Calculated properties

Within DFT (r2SCAN), the (110) surface of Au2Al (Fm-3m) (12.7 Å film) is found to have a work function Φ of 4.8 eV.